First-principles data

dehydrated amorphous SiO₂ with strained, exposed Si sites and 1.4 free OH/nm², surface Si atom (bonded to 3 O, and to C of the adsorbate; 1.4 Å below the adsorbate-free surface's top heavy atom) beside reacted AlEt3 (split into C4H10Al (on O) and C2H5 (on Si)), coverage 0.69 per nm²
functional: r2SCAN+rVV10
remark: one small patch, and a learned potential made the glass; the surface is metastable, as it has a lower form; other products may be lower
minimum Si–O bond length: 1.62 Å
largest bond length d(Si–O): 1.65 Å
distance from surface Si to the bonded C atom of the adsorbate: 1.84 Å